Computed values

At the r2SCAN+rVV10 shifted to the HSE06 gap level, C$_{11}$H$_{9}$Br$_{3}$Cu$_{2}$N$_{2}$O$_{2}$ [P$\bar{1}$] shows a static refractive index n(0) of 1.82, an optical permittivity ε$_{opt}$ of 3.32, a real refractive index (589 nm) of 1.87, a zero-frequency electronic birefringence Δn(0) of 0.234, a Δn(589 nm) of 0.262 and an Abbe's number of 22.